Simulation summary

Compound	Space group	Method	Heat of formation [eV/atom]
WSeBr3	C2/m	r2SCAN+rVV10	-0.57
RbNaCdTe2	I-4m2	HSEsol	-0.90